When Mg$_{2}$NiTa$_{2}$O$_{8}$ (C2/c) is calculated with Boltzmann equation in the hybrid HSE06, the off-diagonal share of the lattice thermal conductivity at 300 K in an HSE06 BTE calculation is 11.00 % and the HSE06 average phonon linewidth-to-frequency ratio at 300 K is 1.8 %.

When SrGaN (P4/nmm) is calculated with Boltzmann equation in the hybrid HSE06, the off-diagonal share of the lattice thermal conductivity at 300 K in an HSE06 BTE calculation is 3.80 % and the HSE06 average phonon linewidth-to-frequency ratio at 300 K is 2.6 %.

When Ba$_{4}$ZrO$_{6}$ (R-3c) is calculated with Boltzmann equation in the hybrid HSE06, the off-diagonal share of the lattice thermal conductivity at 300 K in an HSE06 BTE calculation is 22.85 %, the κ$_{L}$,max/κ$_{L}$,min (HSE06, 300 K) is 1.62, the κ$_{L}$ along the lowest-κ$_{L}$ direction (HSE06, 300 K) is 1.49 W/(m K), the HSE06 average phonon linewidth-to-frequency ratio at 300 K is 3.7 % and the direction-averaged lattice thermal conductivity κ$_{lat}$ at 300 K from the HSE06 phonon BTE is 1.80 W/(m K).

When Cu3AsS4 (Pmn21) is calculated with Boltzmann equation in the hybrid HSE06, the off-diagonal share of the lattice thermal conductivity at 300 K in an HSE06 BTE calculation is 4.24 %, the lattice thermal conductivity anisotropy ratio κ$_{max}$/κ$_{min}$ at 300 K (BTE, HSE06) is 1.27, the lattice thermal conductivity along the least conductive direction at 300 K (BTE, HSE06) is 3.42 W/(m K), the phonon ⟨Γ/ω⟩ at 300 K (HSE06, BTE) is 4.38 % and the directionally averaged HSE06 κ$_{L}$ at 300 K is 3.78 W/(m K). When it is measured, the thermal conductivity is 3.02 W/(m K) (enargite).

We ran Boltzmann equation in the hybrid HSE06 on CaZn$_{4}$O$_{5}$ (P3m1) and found that its off-diagonal share of the lattice thermal conductivity at 300 K in an HSE06 BTE calculation is 3.12 %, its lattice thermal conductivity anisotropy ratio κ$_{max}$/κ$_{min}$ at 300 K (BTE, HSE06) is 2.46, its lattice thermal conductivity along the least conductive direction at 300 K (BTE, HSE06) is 7.30 W/(m K), its phonon ⟨Γ/ω⟩ at 300 K (HSE06, BTE) is 1.53 % and its directionally averaged HSE06 κ$_{L}$ at 300 K is 14.4 W/(m K).

We ran Boltzmann equation in the hybrid HSE06 on wurtzite AlN and found that its off-diagonal share of the lattice thermal conductivity at 300 K in an HSE06 BTE calculation is 0.03 %, its lattice thermal conductivity anisotropy ratio κ$_{max}$/κ$_{min}$ at 300 K (BTE, HSE06) is 1.12, its lattice thermal conductivity along the least conductive direction at 300 K (BTE, HSE06) is 314.69 W/(m K), its phonon ⟨Γ/ω⟩ at 300 K (HSE06, BTE) is 0.19 % and its directionally averaged HSE06 κ$_{L}$ at 300 K is 339.0 W/(m K). Measurements on AlN (P63mc) find a thermal conductivity of 260 W/(m K) (substrate ceramic).

We ran Boltzmann equation in the hybrid HSE06 on Zn$_{2}$GeS$_{4}$ (I-42m) and found that its off-diagonal share of the lattice thermal conductivity at 300 K in an HSE06 BTE calculation is 0.65 %, its κ$_{L}$,max/κ$_{L}$,min (HSE06, 300 K) is 1.63, its κ$_{L}$ along the lowest-κ$_{L}$ direction (HSE06, 300 K) is 10.48 W/(m K), its HSE06 average phonon linewidth-to-frequency ratio at 300 K is 1.5 % and its direction-averaged lattice thermal conductivity κ$_{lat}$ at 300 K from the HSE06 phonon BTE is 12.66 W/(m K).

We ran Boltzmann equation in the hybrid HSE06 on BeZnSi$_{2}$P$_{4}$ (I-42m) and found that its off-diagonal share of the lattice thermal conductivity at 300 K in an HSE06 BTE calculation is 0.24 %, its lattice thermal conductivity anisotropy ratio κ$_{max}$/κ$_{min}$ at 300 K (BTE, HSE06) is 1.16, its lattice thermal conductivity along the least conductive direction at 300 K (BTE, HSE06) is 44.10 W/(m K), its phonon ⟨Γ/ω⟩ at 300 K (HSE06, BTE) is 0.36 % and its directionally averaged HSE06 κ$_{L}$ at 300 K is 48.8 W/(m K).

When ilmenite-type MgGeO3 (R-3) is calculated with Boltzmann equation in the hybrid HSE06, the off-diagonal share of the lattice thermal conductivity at 300 K in an HSE06 BTE calculation is 2.34 %, the lattice thermal conductivity anisotropy ratio κ$_{max}$/κ$_{min}$ at 300 K (BTE, HSE06) is 1.29, the lattice thermal conductivity along the least conductive direction at 300 K (BTE, HSE06) is 13.70 W/(m K), the phonon ⟨Γ/ω⟩ at 300 K (HSE06, BTE) is 1.21 % and the directionally averaged HSE06 κ$_{L}$ at 300 K is 16.3 W/(m K).

We ran Boltzmann equation in the hybrid HSE06 on Al$_{6}$Ge$_{5}$ (R-3c) and found that its off-diagonal share of the lattice thermal conductivity at 300 K in an HSE06 BTE calculation is 4.33 %, its κ$_{L}$,max/κ$_{L}$,min (HSE06, 300 K) is 1.16, its κ$_{L}$ along the lowest-κ$_{L}$ direction (HSE06, 300 K) is 6.07 W/(m K), its HSE06 average phonon linewidth-to-frequency ratio at 300 K is 2.0 % and its direction-averaged lattice thermal conductivity κ$_{lat}$ at 300 K from the HSE06 phonon BTE is 6.39 W/(m K).

When VOF$_{2}$ (Cc) is calculated with Boltzmann equation in the hybrid HSE06, the off-diagonal share of the lattice thermal conductivity at 300 K in an HSE06 BTE calculation is 6.08 % and the phonon ⟨Γ/ω⟩ at 300 K (HSE06, BTE) is 2.40 %.

When YBO$_{3}$ (Cmcm) is calculated with Boltzmann equation in the hybrid HSE06, the off-diagonal share of the lattice thermal conductivity at 300 K in an HSE06 BTE calculation is 5.80 %, the lattice thermal conductivity anisotropy ratio κ$_{max}$/κ$_{min}$ at 300 K (BTE, HSE06) is 1.56, the lattice thermal conductivity along the least conductive direction at 300 K (BTE, HSE06) is 5.91 W/(m K), the HSE06 average phonon linewidth-to-frequency ratio at 300 K is 1.7 % and the direction-averaged lattice thermal conductivity κ$_{lat}$ at 300 K from the HSE06 phonon BTE is 7.25 W/(m K).